First-principles data

r²SCAN predicts that the V(B) (q = 0) defect in α-CaB₂H₈ in Fddd (44-atom cell, from the pure elements) has a defect formation energy of 3.17 eV.

r2SCAN+D3(BJ) gives the Oᵢ (q = 0) defect in Cs₂Ag₂ZrS₃Se in P1 (36-atom cell, from the pure elements) (remark: doubtful: it includes the strain energy of another functional's geometry) a defect formation energy of -1.09 eV.

HSE06 gives the Sᵢ (q = 0) defect in Cu₂Cr₃SbS₈ in R-3m (28-atom cell, from the pure elements) (remark: doubtful: it includes the strain energy of another functional's geometry) a defect formation energy of 2.73 eV.

r²SCAN predicts that a neutral He interstitial in Cu6MoO8 in Pm-3 (30-atom cell, from the pure elements) has a defect formation energy of 0.20 eV.

rev-vdW-DF2 gives the Teᵢ (q = 0) defect in Ge₇S₂SeTe₄ in Cm (42-atom cell, from the pure elements) (remark: doubtful: it includes the strain energy of another functional's geometry) a defect formation energy of 3.36 eV.

r2SCAN+D4+SOC predicts that the V(F) (q = 0) defect in Au₄FBr₃ in Cmm2 (32-atom cell, from the pure elements) (remark: doubtful: it includes the strain energy of another functional's geometry) has a defect formation energy of 2.90 eV.

GGA-PBEsol gives a neutral Nb vacancy (site 1 of 2) in Sr4Nb3O10 in I4/mmm (34-atom cell, from the pure elements) a defect formation energy of 2.80 eV.

r²SCAN gives the P(Al) (q = 0) defect (next to 1 As and 3 P) in ordered Ga₀.₂₅Al₀.₇₅P₀.₇₅As₀.₂₅ in Amm2 (32-atom cell, from the pure elements) a defect formation energy of 3.41 eV.